{"compound": "α-aluminum(III) oxide", "space_group": "R-3c", "system": "vacancy–zinc defect pair (V_Al–Zn_Al), lowest-energy structure taken separately for each charge", "method": "r2SCAN", "remark": "the supercell may bias an open shell's anisotropy; not checked against measurements", "minimum eigenvalue of the elastic dipole tensor P(q = -2), electron chemical potential at the VBM (positive for a defect that expands the host) [eV]": 3.5, "middle principal elastic dipole moment at charge -2, Fermi level at VBM (sign convention: positive expands the crystal) [eV]": 18.4, "elastic dipole tensor, max. principal value (q = -2, EF at VBM, > 0 for expansion) [eV]": 19.9}
{"compound": "V_O near the Si₄O₅N₂/Si(001) interface", "system": "1.9 Å into the amorphous Si4O5N2 from interface 1, total charge 0, reaction: Si-Si + HF → Si-F + H-Si", "method": "HSE06 + transition-state theory with a kT/h prefactor", "remark": "one path at one site in one model; not checked against measurements", "log10 of the forward rate constant (s⁻¹) from the ZPE-corrected barrier at 125 °C": 4.6, "log10 of the forward rate constant (s⁻¹) from the ZPE-corrected barrier at 400 °C": 8.2, "common logarithm of the zero-point-corrected back-reaction rate in s⁻¹ at 125 °C": -14.5, "common logarithm of the zero-point-corrected back-reaction rate in s⁻¹ at 400 °C": -3.1}
{"compound": "α-MoO₃(010) (initially bare) at a coverage of 3.1 HCl/nm²", "system": "1.29 nm² supercell", "method": "r2SCAN+rVV10", "remark": "a rebuilt layer, which a real surface needn't reach; the slab may be too thin", "valence band edge of the top half of the slab, referenced to the vacuum level [eV]": -7.91, "conduction band minimum of the slab's upper half relative to vacuum [eV]": -6.31}
{"compound": "cubic diamond (carbon)", "system": "substitutional gallium, charge +1, spin 1, about C3v symmetry, nucleus: C with 3 C at 1.51 Å and 1 Ga at 1.76 Å, 2.95 Å from the atom with the most spin", "method": "HSE06", "remark": "probably depends on the cell's size", "¹³C isotropic hyperfine parameter a_iso [MHz]": -4.20, "dipolar ¹³C hyperfine coupling constant T (A∥ = a_iso + 2T) [MHz]": -0.65, "Voronoi spin population of the atom [electrons]": 0.008, "l = 0 projected spin population in the atom's PAW sphere [electrons]": -0.001, "site-projected net spin of p character (PAW sphere) [electrons]": 0.006}
{"compound": "amorphous oxide with a metal composition of In:Ga:Zn = 1:1:2", "system": "Zn atom (bonded to 4 O; 3.76 Å from the defect) at an O vacancy with one H 2.1 Å away (charge -1; as H on metal; the missing O was bonded to 2 Ga and 1 Zn; the metals nearest to the vacant site are Ga at 1.4 Å, Ga at 1.4 Å, Zn at 2.1 Å, In at 3.1 Å and Zn at 3.1 Å)", "method": "r2SCAN", "remark": "not checked against measurements; a learned potential made the glass; metals trap two of the electrons, and in HSE06 such forms are almost never as stable as charge +1; without the cell's charged background, about 0.2 eV higher per unit of positive charge; with the core hole its sign may differ", "initial-state Zn 1s binding energy relative to the average for zinc in the defect-free film [eV]": -0.39, "Zn 1s binding energy shift in the initial-state approximation, relative to the same atom without the defect [eV]": -0.27}
{"compound": "OH-terminated α-cristobalite SiO₂(101) with 4.9 single Si-OH groups per nm²", "system": "band of the umbrella of CH3 bonded to O (one mode per cell) at the reacting site after the step O-H* + Hf(MeCp)2Me(OMe) → O-Hf(MeCp)Me(OMe)* + MeCpH, 1.6 nm² surface cell", "method": "PBEsol", "remark": "such values missed their lab check in r2SCAN+rVV10; the product may have lower forms", "harm. freq. [1/cm]": 1402}
{"compound": "WC", "space_group": "P-6m2", "system": "WC-type structure, in shear on (10-11) along [-12-10], other stresses relaxed", "method": "PBEsol", "remark": "not checked against measurements", "γ_eng at τ_peak [%]": 21}
{"compound": "ZrSiO4", "space_group": "I41/amd", "system": "Y on Zr's site next to interstitial H, charge 0", "method": "r2SCAN", "Q_O (Bader, single atom at r = 1.2 Å from the defect centre) [e]": -1.50, "Q_O (Bader, single atom at r = 1.8 Å from the defect centre) [e]": -1.51, "Q_O (Bader, single atom at r = 2.2 Å from the defect centre) [e]": -1.50, "Q_O (Bader, single atom at r = 2.3 Å from the defect centre) [e]": -1.51, "Q_Si (Bader, single atom at r = 2.3 Å from the defect centre) [e]": 3.18, "Q_Si (Bader, single atom at r = 2.8 Å from the defect centre) [e]": 3.18}
{"compound": "bare Mo(110)", "system": "one impact of a neutral 50 eV Ar atom, incident at 55° from the normal, on a line that passes 1.26 Å from Mo at the top and 1.00 Å from Mo at the top, slab at 0 K", "method": "r2SCAN molecular dynamics", "remark": "one trajectory, not a mean", "kinetic energy of all atoms neither sputtered nor reflected at the end of the run (313 fs) [eV]": 3.12, "final ΔE_pot (t = 313 fs) [eV]": 5.48, "energy dissipated by the damping representing the surrounding solid by the end of the 313 fs run [eV]": 11.39}
{"compound": "beta-gallium sesquioxide", "system": "chlorine–calcium defect pair (Cl_O–Ca_Ga), charge +1, spin 1/2, on the O site with 3 Ga at a mean 1.91 Å and the Ga site with 6 O at a mean 2.00 Å, about C1 symmetry, nucleus: Ca with 5 O at 2.11 to 2.36 Å and 1 Cl at 2.55 Å, part of the defect, 2.36 Å from the atom with the most spin", "method": "r2SCAN on HSE06 geometries", "remark": "the isotropic part lacks core polarization", "a_iso for calcium-43 [MHz]": 2.69, "anisotropic ⁴³Ca hyperfine constant b (A∥ = a + 2b) [MHz]": -0.14}
{"compound": "hafnium(IV) silicate", "space_group": "I4₁/amd", "system": "hydrogen–vacancy defect pair (Hᵢ–V_O), defect charge of +1", "method": "r2SCAN", "remark": "the H fills the vacancy", "Q_Si (Bader, single atom at r = 1.6 Å from the defect centre) [e]": 3.09, "Q_Hf (Bader, single atom at r = 2.3 Å from the defect centre) [e]": 2.69, "Q_O (Bader, single atom at r = 2.4 Å from the defect centre) [e]": -1.50, "Q_O (Bader, single atom at r = 2.5 Å from the defect centre) [e]": -1.49, "Q_Hf (Bader, single atom at r = 2.5 Å from the defect centre) [e]": 2.72, "average Bader charge of 4 O atoms 2.7 Å from the defect center [e]": -1.48}
{"compound": "HI adsorbed on bare monoclinic ZrO2(-111)", "system": "coverage 0.75 per nm², reacted: split into I (on Zr) and H (on O), 1 I-H bond opened", "method": "r2SCAN+rVV10", "remark": "not checked against measurements; other products may be lower", "adsorption energy of the reacted state relative to the gas-phase molecule (negative if exothermic) [eV]": -2.22}
{"compound": "monoclinic hafnium(IV) oxide", "space_group": "P2₁/c", "system": "nitrogen–lanthanum defect pair (N_O–La_Hf), charge -1, spin 1/2, on the O site with 4 Hf at a mean 2.20 Å, about C1 symmetry, nucleus: Hf with 6 O at 2.04 to 2.32 Å and 1 N at 2.17 Å, 2.17 Å from the atom with the most spin", "method": "PBEsol on HSE06 geometries", "remark": "this charge is never the stable one; the isotropic part lacks core polarization", "A_iso(¹⁷⁷Hf) [MHz]": -17.2, "¹⁷⁷Hf anisotropic hyperfine parameter b (A∥ = a + 2b) [MHz]": -0.63}
{"compound": "β-Si₃N₄(0001) with NH₂ and NH coverages of 6.0 and 6.0 nm⁻²", "system": "band of the wag of NH2 bonded to Ru and Si (mixed with the twist of NH2 bonded to Ru and Si; one mode per cell) at the reacting site after the step Ru(chd)(CO)3 → Ru(chd)(CO)2* + CO (chd = 1,3-cyclohexadiene), 1.5 nm² surface cell", "method": "r2SCAN+rVV10", "remark": "the product may have lower forms", "contribution of the assigned motion to the band [%]": 71}
{"compound": "a 3-atom Pd cluster on W(110), with half a layer of O in threefold hollows (2×1)", "system": "lowest form found, unreacted with the surface", "method": "RPBE", "remark": "the same calculation in r2SCAN+rVV10 missed its lab check; rests on an intact structure that is metastable against reacting with the surface; this method wrongly makes the bulk metal magnetic", "energy per atom above the bulk-metal reference [eV]": -0.06}
{"compound": "zinc monoxide", "system": "bromine incorporated on the oxygen sublattice, defect charge of +1", "method": "PBEsol (partly with r2SCAN force constants) + T-matrix", "remark": "not checked against measurements; the defect's scattering is probably a little low; a charged defect's resonance can depend on the cell's size", "lowest-lying phonon scattering resonance frequency, phase-shift derived, sharp or broad [THz]": 2.0}
{"compound": "tantalum disilicide", "space_group": "P6₂22", "system": "C bound to the Ta vacancy, C at a site neighboring 4 Si", "method": "PBEsol on rescaled r2SCAN geometries", "remark": "not checked against measurements", "Eb of interstitial C to the vacancy (no ZPE, Eb > 0 for attraction) [eV]": 1.02, "zero-point-corrected vacancy binding energy E_bind of interstitial C (ZPE from r2SCAN, positive when binding is favorable) [eV]": 1.05}
{"compound": "Ga(CH₃)₃ + GeH₂ → Ga(GeH₂CH₃)(CH₃)₂ (insertion, gas phase)", "method": "PW6B95-D3(BJ)//ωB97X-D3(BJ)", "enthalpy of reaction at 298 K [kJ/mol]": -182.8}
{"compound": "gaseous SnCpCl3", "system": "name: trichloro(cyclopentadienyl)tin", "method": "G0W0@ωB97X-D3(BJ)//ωB97X-D3(BJ)", "remark": "not checked against measurements", "binding energy of the occupied level numbered 2 from the HOMO, degenerate sets counted once [eV]": 10.3, "binding energy of the occupied level numbered 3 from the HOMO, degenerate sets counted once [eV]": 11.8, "binding energy of the occupied level numbered 4 from the HOMO, degenerate sets counted once [eV]": 12.2, "binding energy of the occupied level numbered 5 from the HOMO, degenerate sets counted once [eV]": 13.3, "binding energy of the occupied level numbered 6 from the HOMO, degenerate sets counted once [eV]": 13.6, "binding energy of the occupied level numbered 7 from the HOMO, degenerate sets counted once [eV]": 13.7}
{"compound": "oxidation of the Si–Ge bond in the SiGe cluster model SiH₂(GeH₃)-GeH₃ by HO₂⁻ in water", "system": "etchant 1 mol dm⁻³, 1 additional explicit solvent water, stepwise oxidation", "method": "DLPNO-CCSD(T)/CBS//B3LYP-D4 plus ωB97M-V/SMD solvation", "remark": "this method missed its lab check; with so few waters the barrier may be far off; ωB97M-V's barriers for Ge and SiGe are far above those from measured etch rates", "free energy of activation ΔG_act (25 °C, max. rise from reactants or any prior minimum) [kJ/mol]": 36.6, "log10 of the per-bond transition state theory rate in s⁻¹ at 25 °C in 1 M etchant": 6.4}
{"compound": "As2Se3", "space_group": "C2/m", "system": "Sc on As's site, on the 4i site with 6 Se neighbours at a mean 2.68 Å", "method": "r2SCAN+rVV10 with HSE06 band edges", "remark": "a further charge may be stable; this method missed its lab check", "only stable charge state q [e]": 0.00}
{"compound": "a-SiOₓ (x = 1.75, Si₄₀O₇₀ model)", "system": "one triplet O2 molecule, at one cell's bottleneck, in a ring of 7 Si and 6 O atoms, centred 2.16 Å from the nearest atom of the undisturbed glass, closest contact O to O 2.48 Å, at the transition state", "method": "r2SCAN+rVV10", "remark": "the glass is a bond-switching model; the search can miss sites where the gas takes an electron or reacts", "highest harmonic frequency from the guest-only partial Hessian [1/cm]": 1600, "2nd highest harmonic eigenfrequency of the guest with the glass immobilised [1/cm]": 270, "rigid-host harmonic frequency ω of guest mode 3 (in descending order of frequency) [1/cm]": 230, "4th highest harmonic normal-mode frequency of the gas species with the glass network fixed [1/cm]": 210, "5th highest harmonic normal-mode frequency of the gas species with the glass network fixed [1/cm]": 180}
{"compound": "indium gallium oxide (amorphous, 1 In per 5 Ga)", "system": "Ga atom (bonded to 5 O at 1.84 to 2.07 Å), pristine structure from quench run 6", "method": "HSE06 on r2SCAN geometries", "remark": "such values missed their lab check; a learned potential made the glass", "⁷¹Ga QCC (C_Q) [MHz]": -15.0}
{"compound": "OsSi", "space_group": "Pm-3m", "system": "free-standing 3.09 nm thick (100) film, 21 atomic layers, both faces Si-terminated, 300 K, current along [010]", "method": "RPBE on rescaled r2SCAN geometries", "remark": "not checked against measurements; functionals differ widely on its moments", "ballistic conductance per unit width [G₀/nm]": 20.8, "G_ballistic/A [×10¹⁵ S/m²]": 0.516, "bulk-normalized ballistic conductance per area": 1.13, "relative conductivity σ/σ_bulk (constant-τ approximation, same τ for both)": 0.700}